Calculated properties

| Crystal | Space group | System | Functional | Remark | Result |
|---|---|---|---|---|---|
| polar orthorhombic (Pca21) HfO2 with Ba on 6.25% of the cation sites and compensating vacancies on 3.12% of the O sites | - | (111) film at +2% biaxial strain, one quasi-random Hf30Ba2O62 cell, uniform polarization reversal with oxygen crossing the cation planes, through Pbcm | r2SCAN | the same calculation in r2SCAN+rVV10 missed its lab check; real films switch at far lower fields | intrinsic coercive field from the path's steepest slope (forward) 16.3 MV/cm; intrinsic coercive field from the path's steepest slope (backward) 16.8 MV/cm |
| β-Si₃N₄(0001) (clean, reconstructed surface) | - | one impact of a neutral 35 eV Ar atom, impinging along the normal, 0.1 Å off the middle of the widest gap between top atoms, lateral distances 0.24 Å to N sitting 1.7 Å below the top and 1.54 Å to Si sitting 1.9 Å below the top, 0 K slab, depths referenced to the host's top atom (positive below, negative above) | r2SCAN molecular dynamics | one trajectory, not a mean | kinetic energy of the slab (at 1 fs) 0.00 eV; kinetic energy of the slab (at 6 fs) 0.00 eV; kinetic energy of the slab (at 11.1 fs) 0.08 eV; kinetic energy of the slab (at 16.6 fs) 2.71 eV; kinetic energy of the slab (at 17.9 fs) 4.57 eV; kinetic energy of the slab (at 25.7 fs) 14.61 eV |
| aqueous conversion of [Cu(C10H8N2)(H2O)4]²⁺ (octahedral, doublet, ligand bound by 2 ring N) to [Cu(C10H8N2)(H2O)2]²⁺ (square planar, doublet, ligand bound by 2 ring N) | - | balanced by liquid water; ligand, in any protonation state: 2,2′-bipyridine | PBE0-D3(BJ)/SMD//B3LYP-D4 with no outer waters | not checked against measurements | standard Gibbs energy change at 25 °C 16.2 kJ/mol |
| monoclinic HfO₂ | P2₁/c | Mg_Hf-Si_Hf complex, charge -1, spin 1/2, about C1 symmetry, nucleus: Mg with 6 O at 2.06 to 2.30 Å, part of the defect, 3.1 Å from the atom with the most spin | DD-PBE0 on HSE06 geometries | this charge is never the stable one | quadrupole coupling eQVzz/h of ²⁵Mg 8.81 MHz; net spin on the atom (in its Voronoi cell) 0.001 electrons |
| α-quartz SiO₂ | P3₂21 | Al_Si-Ga_Si complex, charge -1, spin 1/2, about C1 symmetry, nucleus: Si with 4 O at 1.58 to 1.62 Å, 3.4 Å from the atom with the most spin | DD-PBE0 on HSE06 geometries | the isotropic part lacks core polarization | isotropic ²⁹Si hyperfine coupling a 0.74 MHz; axial ²⁹Si hyperfine coupling b (A∥ = a + 2b) -0.38 MHz |
| the reaction Hf(CH3)2Cp2* + H* → Hf(CH3)2(Cp)* + CpH* on Hf/N-terminated HfN(100) | - | - | harmonic transition-state theory on r2SCAN+rVV10//rev-vdW-DF2 | the same calculation in rev-vdW-DF2 missed its lab check on barriers; an adsorbed state has a lower form, perhaps behind a barrier; the saddle is only one stage's, and another may be higher; a lower minimum lies just before the saddle; DFT didn't follow the whole path | log10 of the forward rate constant in s⁻¹ (200 °C, per site at unit coverages) -1.5; log10 of the forward rate constant in s⁻¹ (300 °C, per site at unit coverages) 0.7; log10 of the forward rate constant in s⁻¹ (400 °C, per site at unit coverages) 2.2 |
| gas-phase dissociative electron attachment e⁻ + Ge(allyl)2 → Ge(allyl) + allyl⁻ | - | - | CCSD(T)//ωB97X-D3(BJ) | not checked against measurements | thermochemical threshold energy at 0 K 1.64 eV |
| Si(111), with one F on each top Si atom | - | surface Si atom (bonded to F and 3 Si, and to N of the adsorbate; 1.3 Å below the adsorbate-free surface's top heavy atom) beside intact adsorbed pyridine, coverage 0.87 per nm² | r2SCAN on r2SCAN+rVV10 geometries | an idealized termination | Bader charge of Si (ground state) 1.36 e; Bader charge of Si (with the core hole, counting its charge) 0.22 e |
| adsorbed Pd atom (Pd_ad) on free-standing monolayer 1T-PtS₂ | - | - | HSE06 | such values missed their lab check | transition level above valence band (+1/0) 0.81 eV; transition level below conduction band (+1/0) 1.88 eV; transition level relative to the vacuum level (+1/0) -6.21 eV |
| amorphous In-Ga-Zn oxide (In:Ga:Zn = 1:1:2) | - | O atom (bonded to 2 Ga and 1 Zn; to 1 Ga and 2 Zn without the defect; 2.66 Å from the defect) at an O vacancy with one H 4.3 Å away (charge -1; as H on metal; the missing O was bonded to 2 In and 2 Zn; the metals nearest to the vacant site are In at 1.7 Å, Zn at 1.9 Å, Zn at 2.0 Å, Zn at 2.6 Å and Zn at 3.3 Å) | r2SCAN | such values missed their lab check; a learned potential made the glass; it may ionize in a larger cell; metals trap two of the electrons, and in HSE06 such forms are almost never as stable as charge +1; includes a lasting rearrangement of the glass; the sign means little, as η is near 1 | quadrupole coupling C_Q of ¹⁷O 4.42 MHz; field-gradient asymmetry η 0.92 |
| gaseous Ti(MeCp)H3 | - | name: trihydrido(methylcyclopentadienyl)titanium | binary-encounter-Bethe (BEB) theory on Hartree-Fock orbitals with an ωB97M-V threshold | not checked against measurements | electron-impact ionization rate coefficient (Maxwellian electrons, kT = 2 eV) 4.8e-16 m³/s; electron-impact ionization rate coefficient (Maxwellian electrons, kT = 3 eV) 3.8e-15 m³/s; electron-impact ionization rate coefficient (Maxwellian electrons, kT = 5 eV) 2.4e-14 m³/s; electron-impact ionization rate coefficient (Maxwellian electrons, kT = 10 eV) 1.2e-13 m³/s |
| hydroxylated alpha-phase Al₂O₃ (0001) with 15.3 × 10¹⁴ bridging OH groups per cm² | - | C atom (in a molecule with no bond to the surface; bonded to 2 H and 2 C; one of 4 alike) of intact adsorbed HexSH, 0.73 nm⁻² coverage | HSE06 ΔSCF on r2SCAN+rVV10 geometries | its lab check passed, but had no case like this | core-level C 1s binding energy (from the vacuum level of the adsorbate-free surface, calibrated to one measured line) 289.71 eV |
| shorted metal-ferroelectric-metal structure of Pca2_1 Hf₀.₅Zr₀.₅O₂(001) with Mo(110) as top and bottom electrodes | - | 8 cation planes thick, ordered alloy, bcc Mo strained to fit the film, abrupt single-domain model, polarization counted from cubic fluorite, with Hf in place of all the outermost cations at its top interface, polarized away from the top interface, at the interface that the polarization points toward | r2SCAN+rVV10 | not checked against measurements | areal density of contacts from the film's O to the electrode's Mo 11.4 per nm²; shortest length of contacts from the film's O to the electrode's Mo 2.12 Å; mean length of contacts from the film's O to the electrode's Mo 2.18 Å; areal density of contacts from the film's Hf to the electrode's Mo 13.9 per nm²; shortest length of contacts from the film's Hf to the electrode's Mo 2.80 Å; mean length of contacts from the film's Hf to the electrode's Mo 3.26 Å |
| interstitial H near the β-Ga₂O₃(2̄01)/a-SiO₂ interface | - | 5.2 Å into the β-Ga2O3 from interface 1, bonded to 1 O at charge +1, bonded to 1 Ga at charge -1, Fermi level at the VBM of β-Ga2O3, against H2 molecules | HISS | one site in one model; its depth differs with its charge; not checked against measurements | formation energy (charge +1) -3.91 eV |
| CH₄ adsorbed on (110)-oriented, Al/Co-terminated CoAl after prior adsorption of 4.4 AlCl per nm² | - | surface cell area 0.91 nm² | rev-vdW-DF2 | the program warned about an electronic state | C-H bond length within the adsorbate 1.10 Å |
| the aqueous cleavage of the Si-P bond of SiF3-PH2 (a cluster model of phosphorus-doped silicon) by HF | - | 3 further explicit waters, etchant at 1 mol/L, associative path | r2SCAN-D4/SMD//B3LYP-D4 | this method missed its lab check | Gibbs energy barrier at 25 °C (largest rise from the reactants or any minimum reached first) 33.3 kJ/mol; log10 of the Eyring rate per bond in s⁻¹ (25 °C, 1 mol/L of etchant) 7.0 |
| a free-standing (-111) film of 6 cation layers cut from monoclinic (P21/c) Hf0.5Zr0.5O2 | - | Hf and Zr in alternate planes, bare, doped with 2 Sm for Hf and 1 O vacancy per 44 Å² cell, dopants in the second cation layer | r2SCAN+rVV10 | not checked against measurements; includes a move of the O vacancy to the surface | mean change on doping in the bond vectors of cation layer 1 (counted from the face near the dopants) 0.80 Å; mean change on doping in the bond vectors of cation layer 2 (counted from the face near the dopants) 0.54 Å; mean change on doping in the bond vectors of cation layer 3 (counted from the face near the dopants) 0.24 Å; mean change on doping in the bond vectors of cation layer 4 (counted from the face near the dopants) 0.11 Å; mean change on doping in the bond vectors of cation layer 5 (counted from the face near the dopants) 0.06 Å; mean change on doping in the bond vectors of cation layer 6 (counted from the face near the dopants) 0.04 Å |
| amorphous In-Zn oxide (In:Zn = 1:1) | - | O atom (bonded to 1 In and 3 Zn; 3.65 Å from the defect) at interstitial H (charge -1; as H on metal; nearest metals Zn at 1.7 Å, Zn at 1.7 Å, Zn at 2.1 Å, In at 3.4 Å and Zn at 3.5 Å) | r2SCAN | such values missed their lab check; a learned potential made the glass; usually not the lowest form at this charge; includes a lasting rearrangement of the glass | quadrupole coupling C_Q of ¹⁷O 1.70 MHz; field-gradient asymmetry η 0.77 |
| monoclinic ZrO₂ | - | point defect Mn_Zr, charge 0, spin 3/2, about C1 symmetry, nucleus: Zr with 7 O at 2.04 to 2.26 Å, 3.12 Å from the atom with the most spin | PBEsol on HSE06 geometries | hardly checked against measurements for such a metal; the isotropic part is numerically unsure by about 3 MHz; the isotropic part lacks core polarization | isotropic ⁹¹Zr hyperfine coupling a -6.90 MHz |
| A-type La₂O₃ | - | Al_La-Hᵢ complex, charge -1, Cs symmetry, local vibrational mode: the 2nd highest of 7 | PBEsol at r2SCAN's lattice | - | harmonic wavenumber (70-site cell, one k-point) 876 cm-1 |
| a single Mg adatom at an A step (with a square microfacet) of Cu(111) | - | - | transition-state theory on PBEsol with r2SCAN+rVV10's prefactor | the same calculation in r2SCAN+rVV10 missed its lab check on barriers; the prefactor is assumed, and may be tenfold off | rate per path of descending the step by exchange (25 °C) 450 s⁻¹; rate per path of descending the step by exchange (100 °C) 39000 s⁻¹; rate per path of descending the step by exchange (250 °C) 6.3e+06 s⁻¹; rate per path of descending the step by exchange (400 °C) 1e+08 s⁻¹ |
| gas-phase addition pathway from RuOF₄ + NH₃ to Ru(NH₂)(OH)F₄ | - | - | r2SCAN-D4//ωB97X-D3(BJ) | not checked against measurements; spin-contaminated | reaction enthalpy at 298 K -47.1 kJ/mol |
| C_O + H near the interface of amorphous Al₂O₃ on amorphous InGaZn₄O₇ | - | within non-crystalline InGaZn₄O₇, 6.6 Å from interface no. 1 | HISS | one site in one model; includes a wider rearrangement of the stack; the passivant doesn't stay bonded at the defect; not checked against measurements | binding energy (positive if bound) relative to a free H atom (charge +2 before and after) 1.71 eV; binding energy (positive if bound) relative to a free H atom (charge +1 before and after) 3.11 eV; binding energy (positive if bound) relative to a free H atom (charge 0 before and after) 2.90 eV; binding energy (positive if bound) relative to a free H atom (charge -1 before and after) 3.93 eV |
| (110)-oriented ZnF₂ surface | - | reaction Zn(N2H4)* + 2 F* → Zn vacancy + ZnF2(N2H4)(g) at a top Zn atom (originally bonded to 5 F), 1.65 nm² surface cell | RPBE//r2SCAN+rVV10 | not checked against measurements | desorption energy of the etch product 2.34 eV |
| interstitial H near the Si(001)/Si₃N₄ interface | - | host a-Si₃N₄, depth from interface 1: 0.4 Å, bonded neighbors: 1 N at q = +1, 1 Si at q = -1 | HSE06 | one site in one model; its rebonding leaves an atom further out short of a bond | net spin moment (charge state 0) 1 μB; length of the H atom's shortest bond, to Si (charge state 0) 1.490 Å; intrinsic atomic orbital (IAO) charge of the H atom (charge state 0) -0.17 e; largest Hirshfeld spin of one atom, on Si (charge state 0) 0.48 μB |
| otherwise clean GaN(101̄0) slab with a single In atom in the nearest like top site that has no bond to the site | - | reaction NH3(g) + CH3* → NH2* + CH4(g) (exchange with a surface group; the molecule's H atom bonds to the surface group's C atom, and the rest of the molecule stays on the surface) at a surface Ga atom, H* on an N next to the site, 1.32 nm² cell | ωB97M-V//r2SCAN+rVV10 | not checked against measurements | adsorption energy before reaction (negative if bound) -1.63 eV; reaction energy (from the separated reactants to the separated products) -0.94 eV; reaction energy (from the separated reactants to the adsorbed products, before desorption) -1.24 eV; desorption energy of the gaseous product 0.31 eV |
| F_O defect in melt-quenched amorphous InGaZnO₄ (quench rate: 270 K/ps) | - | - | DD-PBE0 | a learned potential made the glass; not checked against measurements; the sites that gave a value needn't be typical | standard deviation over sites of the reaction energy of filling the O vacancy (from ½F2, charge +2 when empty and +1 when filled, Fermi level at the conduction band minimum) 0.65 eV |
| amorphous indium-zinc oxide (1:5 In:Zn) | - | O atom (bonded to 2 In and 1 Zn at 1.94 to 2.25 Å), quenched, defect-free, sample ID 6 | LAK on r2SCAN geometries | such values missed their lab check; a learned potential made the glass | quadrupole coupling C_Q of ¹⁷O -2.38 MHz |
| Ta-doped α-Ga₂O₃ (space group R-3c), 1.56% Ta on the Ga sublattice, 6.5×10²⁰ cm⁻³ | - | periodic array of neutral dopants, undoped r2SCAN lattice, site symmetry 1, no SOC | LAK on r2SCAN geometries | not checked against measurements | calculated band gap of the undoped host 3.834 eV |
| amorphous In-Ga-Zn-O (In:Ga:Zn = 4:1:1) | - | nearest metal to an H on metal at an O vacancy holding one H (charge +1) | r2SCAN | such values missed their lab check, which had only other elements; a learned potential made the glass; some sites include a lasting rearrangement of the glass | size of the quadrupole coupling C_Q of ¹¹⁵In (mean over 14 sites where that is In) 224 MHz; size of the quadrupole coupling C_Q of ¹¹⁵In (lowest of 14 sites where that is In) 66 MHz; size of the quadrupole coupling C_Q of ¹¹⁵In (highest of 14 sites where that is In) 388 MHz; scatter (1σ) of the size of the quadrupole coupling C_Q of ¹¹⁵In (over 14 sites where that is In) 96 MHz; size of the quadrupole coupling C_Q of ¹¹⁵In (mean over the 6 sites where it's bonded to 4 O and 1 H) 289 MHz; size of the quadrupole coupling C_Q of ¹¹⁵In (mean over the 8 sites where it's bonded to 5 O and 1 H) 175 MHz |
| surface site with coordination number 5 on α-AlF₃(011̄2) | - | reaction Al(OiPr)* + 2 F* → Al vacancy + AlF2(OiPr)(g) at a top Al atom (originally bonded to 5 F), 1.92 nm² surface cell | r2SCAN+rVV10 | not checked against measurements | desorption energy of the etch product 6.25 eV |
| HfO₂:(Sc,V) in the polar Pca2₁ phase, on 9.38% and 9.38% of cation sites respectively | - | σ = 0, Hf₂₆Sc₃V₃O₆₄ SQS (one configuration), monodomain, direction 1 = longest axis, direction 3 = +P defined from the fluorite structure | r2SCAN+rVV10 | not checked against measurements | elastic constant C44 79 GPa; elastic constant C55 34 GPa; elastic constant C66 88 GPa |